Computed values

compound; symmetry; case; theory; C-Zn bond length (4 nearest Zn atoms) [angstrom]; force constant k of the C–Zn stretch (4 nearest Zn atoms) [eV/Å²]
ZnTe; F-43m; C on Te's site, charge -2; r2SCAN; 1.97; 9.0